With rMS-RPBEl, we obtain for TiTaMoIr (F-43m) a ΔEf of -0.61 eV atom⁻¹.